Calculated properties

1. amorphous SiO2 with 4.1 OH per nm², Si atom (in C2H7NSi; bonded to H and N, and to 2 O of the surface) of the adsorbed product of the step O-H* + O-SiH(NMe2)2* → (O)2SiH(NMe2)* + HNMe2 (earlier: SiH(NMe2)3 binds at O-H and loses NMe2 as HNMe2), coverage 0.69 per nm²: r2SCAN ΔSCF on r2SCAN+rVV10 geometries (remark: not checked against measurements; one small patch, and a learned potential made the glass; the surface is metastable, as it has a lower form; the product may have lower forms) core-level Si 2p3/2 binding-energy shift (relative to Si bonded to H and 3 N in gaseous SiH(NMe2)3) 1.63 eV, initial-state part of the Si 2p3/2 shift (relative to Si bonded to H and 3 N in gaseous SiH(NMe2)3) 1.98 eV, final-state (screening) part of the Si 2p3/2 shift (relative to Si bonded to H and 3 N in gaseous SiH(NMe2)3) -0.35 eV
2. clean (110) surface of RuAl, Si atom (bonded to 3 H and Cl) of intact adsorbed SiH3Cl, surface coverage 1.00 nm⁻²: PBEsol ΔSCF on r2SCAN+rVV10 geometries (remark: not checked against measurements; at best metastable, as a reacted form is lower) ΔBE(Si 2p3/2) vs. Si bonded to 3 H and Cl in SiH3Cl(g) (adsorbate-free surface work function added) -1.76 eV
3. amorphous Al2O3 with 7.2 OH per nm², Si atom (bonded to O and 3 C) of intact adsorbed SiMe3(OEt), coverage 0.90 per nm²: HSE06 ΔSCF on r2SCAN+rVV10 geometries (remark: not checked against measurements; one small patch, and a learned potential made the glass; the surface is metastable, as it has a lower form) core-level Si 2p3/2 binding-energy shift (relative to Si bonded to O and 3 C in gaseous SiMe3(OEt)) 0.54 eV
4. clean (110) surface of molybdenum, Si atom (bonded to 4 O, and to Mo of the surface) of intact adsorbed Si(OEt)4, surface coverage 0.89 nm⁻²: PBEsol ΔSCF on r2SCAN+rVV10 geometries (remark: not checked against measurements; partly dissociated, with a bond stretched by over 18%) core-level Si 2p3/2 binding-energy shift (relative to Si bonded to 4 O in gaseous Si(OEt)4, after adding the adsorbate-free surface's work function) -1.13 eV